First-principles data

We ran a learned potential, which relaxed it where DFT didn't on barium pentafluoroaluminate (BaAlF5) in #76 and found that its equilibrium volume predicted by a machine-learned interatomic potential is 14.38 Å^3/atom, its formation energy ΔE_f predicted by a machine-learned interatomic potential (MLIP) for its own relaxed structure is -4.048 eV/atom and its MLIP E_hull (MLIP-relaxed structure) is 59 meV/atom.
When CaPd2Be2C in #139 is calculated with the learned potential PET-MAD, at its own relaxed structure and not DFT's, the equilibrium volume predicted by a machine-learned interatomic potential is 14.40 Å^3/atom, the formation energy ΔE_f predicted by a machine-learned interatomic potential (MLIP) for its own relaxed structure is -0.238 eV/atom and the MLIP E_hull (MLIP-relaxed structure) is 261 meV/atom.
When W3Re in Pm-3n is calculated with the learned potential PET-MAD, at its own relaxed structure and not DFT's, the equilibrium volume predicted by a machine-learned interatomic potential is 15.73 Å^3/atom, the formation energy ΔE_f predicted by a machine-learned interatomic potential (MLIP) for its own relaxed structure is 0.006 eV/atom and the MLIP E_hull (MLIP-relaxed structure) is 11 meV/atom.
We ran the learned potential PET-OMATPES, at its own relaxed structure and not DFT's on Ba4La2Ni3O10 in C2/m and found that its equilibrium volume predicted by a machine-learned interatomic potential is 15.66 Å^3/atom, its formation energy ΔE_f predicted by a machine-learned interatomic potential (MLIP) for its own relaxed structure is -2.456 eV/atom and its MLIP E_hull (MLIP-relaxed structure) is 147 meV/atom.
We ran a learned potential, which relaxed it where DFT didn't on Zr6Ta4N5 in #38 and found that its equilibrium volume predicted by a machine-learned interatomic potential is 14.44 Å^3/atom, its formation energy ΔE_f predicted by a machine-learned interatomic potential (MLIP) for its own relaxed structure is -1.243 eV/atom and its MLIP E_hull (MLIP-relaxed structure) is 51 meV/atom.
We ran a learned potential, which relaxed it where DFT didn't on Mn3Hf2N4 in #156 and found that its equilibrium volume predicted by a machine-learned interatomic potential is 12.59 Å^3/atom, its formation energy ΔE_f predicted by a machine-learned interatomic potential (MLIP) for its own relaxed structure is -1.031 eV/atom and its MLIP E_hull (MLIP-relaxed structure) is 47 meV/atom.
When Ba3Nb4O13 in #139 is calculated with a learned potential, which relaxed it where DFT didn't, the equilibrium volume predicted by a machine-learned interatomic potential is 13.80 Å^3/atom, the formation energy ΔE_f predicted by a machine-learned interatomic potential (MLIP) for its own relaxed structure is -3.074 eV/atom and the MLIP E_hull (MLIP-relaxed structure) is 99 meV/atom.
We ran the learned potential PET-MAD, at its own relaxed structure and not DFT's on BeCN2 in #59 and found that its equilibrium volume predicted by a machine-learned interatomic potential is 9.46 Å^3/atom, its formation energy ΔE_f predicted by a machine-learned interatomic potential (MLIP) for its own relaxed structure is -0.507 eV/atom and its MLIP E_hull (MLIP-relaxed structure) is 7 meV/atom.
When Cs3Mo3Se4 in #176 is calculated with the learned potential PET-MAD, at its own relaxed structure and not DFT's, the equilibrium volume predicted by a machine-learned interatomic potential is 34.33 Å^3/atom, the formation energy ΔE_f predicted by a machine-learned interatomic potential (MLIP) for its own relaxed structure is -0.952 eV/atom and the MLIP E_hull (MLIP-relaxed structure) is 47 meV/atom.
We ran a learned potential, which relaxed it where DFT didn't on Ni2BH in #140 and found that its equilibrium volume predicted by a machine-learned interatomic potential is 7.04 Å^3/atom, its formation energy ΔE_f predicted by a machine-learned interatomic potential (MLIP) for its own relaxed structure is -0.099 eV/atom and its MLIP E_hull (MLIP-relaxed structure) is 119 meV/atom.
When K2PdAs2 in #63 is calculated with the learned potential PET-MAD, at its own relaxed structure and not DFT's, the equilibrium volume predicted by a machine-learned interatomic potential is 26.76 Å^3/atom, the formation energy ΔE_f predicted by a machine-learned interatomic potential (MLIP) for its own relaxed structure is -0.482 eV/atom and the MLIP E_hull (MLIP-relaxed structure) is 147 meV/atom.
We ran the learned potential PET-OMATPES, at its own relaxed structure and not DFT's on Sr3Ta2V2O12 in P4/mmm and found that its equilibrium volume predicted by a machine-learned interatomic potential is 12.50 Å^3/atom, its formation energy ΔE_f predicted by a machine-learned interatomic potential (MLIP) for its own relaxed structure is -3.115 eV/atom and its MLIP E_hull (MLIP-relaxed structure) is 19 meV/atom.
We ran a learned potential, which relaxed it where DFT didn't on Co2As2O5 in #5 and found that its equilibrium volume predicted by a machine-learned interatomic potential is 15.57 Å^3/atom, its formation energy ΔE_f predicted by a machine-learned interatomic potential (MLIP) for its own relaxed structure is -1.298 eV/atom and its MLIP E_hull (MLIP-relaxed structure) is 78 meV/atom.
We ran a learned potential, which relaxed it where DFT didn't on MnPb8O in #166 and found that its equilibrium volume predicted by a machine-learned interatomic potential is 26.58 Å^3/atom, its formation energy ΔE_f predicted by a machine-learned interatomic potential (MLIP) for its own relaxed structure is -0.359 eV/atom and its MLIP E_hull (MLIP-relaxed structure) is 49 meV/atom.
We ran a learned potential, which relaxed it where DFT didn't on EuB2OF6 in #1 and found that its equilibrium volume predicted by a machine-learned interatomic potential is 11.04 Å^3/atom, its formation energy ΔE_f predicted by a machine-learned interatomic potential (MLIP) for its own relaxed structure is -3.393 eV/atom and its MLIP E_hull (MLIP-relaxed structure) is 26 meV/atom.
We ran the learned potential PET-MAD, at its own relaxed structure and not DFT's on LiRh2GaP in #107 and found that its equilibrium volume predicted by a machine-learned interatomic potential is 15.72 Å^3/atom, its formation energy ΔE_f predicted by a machine-learned interatomic potential (MLIP) for its own relaxed structure is -0.726 eV/atom and its MLIP E_hull (MLIP-relaxed structure) is 75 meV/atom.